Computed values

formula & symmetry & system & method & magnetic moment [Bohr magnetons per atom] & experimental value \\
\hline
FePtNi$_6$ & #25 & biaxial ε$_∥$ = -1%, (001) plane & TPSS & 0.89 & - \\
Eu2LaPd4Zn4 & Immm & - & PBE+U & 1.30 & - \\
MnFeCo3Ni3 & R-3m & +0.8% biaxial strain in the (0001) plane & PBE & 1.42 & - \\
barium iron tantalate & #123 & in the unit cell of Ba$_2$ScTaO$_6$ & revTPSS & 0.44 & - \\
BaMnSO$_2$ & #123 & - & PBEsol & 0.00 & - \\
TiVO$_4$ & #119 & input structure: Imm2 & LDA & 0.14 & - \\
Rh$_2$CoPtAl$_4$ & #65 & - & PBEsol & 0.03 & - \\
CoPtNi$_2$Al$_4$ & #139 & biaxial ε$_∥$ = -0.5%, (001) plane & revPBE & 0.13 & - \\
ReNiBi & #216 & - & PBE & 0.93 & - \\
L11 CoPt & - & - & revTPSS & 1.06 & CoPt (tetragonal, P4/mmm): saturation moment per atom 1.18 μB \\
BaMn2Al9 & C2/c & - & PBE & 0.34 & - \\
PtNi & P4/nmm & on the lattice of RuNi & r2SCAN & 0.49 & unstrained PtNi (disordered, Fm-3m): saturation moment per atom 0.25 μB (disordered, vibrating sample magnetometer) \\
VOS & Pmn21 & - & r²SCAN+rVV10 & 0.33 & - \\
ScCoO$_3$ & #194 & pressure: 3 GPa & PBEsol & 0.31 & - \\
EuPbS$_2$ & #166 & -4.5% biaxial strain parallel to (0001), zero out-of-plane strain & PBE & 1.75 & - \\
MnFe4Pt2Co3 & Pm & - & PBEsol & 2.09 & - \\